Crystal & Space group & System & Theory & Remark & Result & measured \\
\hline
ZrGeTe4(1 1 0) surface & Cmc2_1 & 7.7 Å film & DFT (LDA) & doubtful: it includes the strain energy of another functional's geometry & specific surface energy 0.67 J/m2 & - \\
NaAlSi & P4/nmm & point defect Fe_Al, under +0.75% of biaxial strain in the (001) plane, 1 in 8 & DFT (PBEsol) & - & unit-cell parameter a 4.133 Å; unit-cell parameter c 7.239 Å; average distance from the dopant site to its 4 nearest neighbors 2.436 Å; change in average atomic volume -0.454 % & - \\
Mg2HgZn2Te5 & R3m & - & DFT (PBE) & - & CBM effective mass 0.07 m0 & - \\
HfGeTe4(1 1 0) surface & Cmc2_1 & 3.8 Å film & PBE0@PBE & - & E_vac − E_VBM 5.83 eV & - \\
ordered Hf0.5Ti0.5O2 & P2_1/m & - & hybrid DFT (HSE06) & - & calculated max. energy gap near E_F 4.510 eV; calculated HOMO-LUMO gap 4.510 eV & Hf0.5Ti0.5O2 (orthorhombic, Pbcn): optical gap = 3.42 eV (film, as deposited, indirect allowed transition, XPS Hf:Ti 0.48:0.52, optical absorption) \\
ordered Sn0.5Ge0.5Se(1 1 0) surface & Cmc2_1 & 8.3 Å film & DFT (r2SCAN) & - & average nearest-neighbor distance 2.604 Å; film thickness measured between the outermost atomic centers 8.551 Å; minimum interatomic distance 2.515 Å & - \\
GdFe2Ge2 & I4/mmm & - & DFT (PBEsol) & - & magnetization M 1.29 μ_B/atom & - \\
Ga3NAs2 & P3m1 & - & rSCAN & - & density of states N(E) averaged over approximately E_F ± 0.4 eV 0.082 states/eV per atom & - \\
GaNbO4 & C2/m & (110) surface, 7.2 Å film & DFT (r2SCAN) & - & E_vac − E_VBM 7.66 eV & - \\
cubic BAs & - & - & DFT (PBE) & - & reciprocal of the direction-averaged inverse hole effective mass 0.229 m0 & - \\
Sn3GeHf2N8 & Pm & - & DFT (PBE) & - & average bond length from Hf to its 4 closest atoms 2.033 Å & - \\
CoAl(10-10) surface & R-3m & 5.4 Å film & DFT (PBEsol) & - & density of states N(E) averaged over approximately E_F ± 0.2 eV 0.910 states/eV per atom; spin polarization near the Fermi level -27.79 %; maximum atom-resolved spin moment 1.361 μB & - \\